{"compound": "HfTiO4", "space_group": "I-4m2", "system": "at 5 GPa", "method": "SevenNet-l3i5 (machine-learned potential)", "volume [Å³/atom]": 12.6}
{"compound": "Mn2Co21B6", "space_group": "No. 225", "method": "DFT (PBE)", "formation energy [eV/atom]": -0.17}
{"compound": "B2NP", "space_group": "No. 187", "method": "GFN1-xTB (tight binding)", "remark": "doubtful: it relaxed to a cell whose proportions differ from the given one's by over 8%", "volume [Å³/atom]": 11.7}
{"compound": "Na2H6SnO6", "system": "atomically thin sheet", "method": "DFT (PBE)", "electron affinity [eV]": 1.71}
{"compound": "ordered InP0.8As0.2", "space_group": "No. 160", "system": "biaxially strained by -3% in the (0001) plane", "method": "DFT (PBE)", "volume [Å³/atom]": 25.9}
{"compound": "Mn2PBr", "space_group": "No. 156", "system": "in the unit cell of Mn2PI", "method": "DFT (PBEsol)", "mean distance to the nearest neighbour [Å]": 2.392, "mean distance from the Br site to its 4 nearest neighbours [Å]": 2.711}
{"compound": "VNbO4", "space_group": "Cmmm", "system": "+2.4% biaxial strain in the (001) plane", "method": "DFT (PBEsol)", "volume [Å³/atom]": 11.1}
{"compound": "NaLaZr2O6", "space_group": "No. 121", "method": "mBJ", "remark": "doubtful", "mean electron effective mass [m_e]": 5.39}
{"compound": "ordered GeSe0.5Te0.5", "space_group": "No. 166", "method": "DFT (PBEsol)", "volume [Å³/atom]": 23.4}
{"compound": "ordered Ga0.75Al0.25As", "space_group": "No. 156", "method": "DFT (PBE)", "volume [Å³/atom]": 23.7}
{"compound": "ordered Sc0.5Ga0.5N", "space_group": "No. 166", "system": "+1.5% uniaxial strain parallel to [0001]", "method": "DFT (PBE)", "hole mass (harmonic mean over directions) [m_e]": 0.592, "energy relative to the unstrained cell [meV/atom]": 2.734, "uniaxial stress, positive in tension [GPa]": 5.614}
{"compound": "demicheleite-(Cl) (BiSCl)", "space_group": "No. 62", "method": "r2SCAN meta-GGA", "mean electron effective mass [m_e]": 0.67}